Computed values

- OH-terminated α-cristobalite SiO2(101) bearing 4.9 single Si–OH groups per square nanometer, C atom (in C5H7HfO2; bonded to H, 2 C and Hf; one of 5 alike) of the adsorbed product of the step O-Hf(C5H5)(NMe2)(OH)* + H2O → O-Hf(C5H5)(OH)2* + HNMe2 (earlier: HfCp(NMe2)3 binds at O-H and loses NMe2 as HNMe2, then H2O replaces the grafted group's NMe2 with OH, releasing HNMe2), coverage 0.61 per nm²: r2SCAN on r2SCAN+rVV10 geometries (remark: the product may have lower forms) ground-state partial charge on C from Bader analysis -0.24 e, Bader atomic charge q(C) in the core-hole final state, hole charge counted -1.30 e, number of electrons gained by the adsorbate on core-hole formation from Bader analysis, which overestimates the charge transfer 0.10, highest minus lowest initial-state C 1s core-level shift (CLS) among like atoms 0.07 eV
- pristine ruthenium (0001) substrate, C atom (bonded to 4 C) of intact adsorbed tBuCOOH, coverage 0.99 per nm²: r2SCAN on r2SCAN+rVV10 geometries (remark: the hole is probably overscreened in this small cell; a charge-transfer final state, so the main line may lie higher) Bader atomic charge q(C) in the core-hole final state, hole charge counted -0.99 e, number of electrons gained by the adsorbate on core-hole formation from Bader analysis, which overestimates the charge transfer 0.42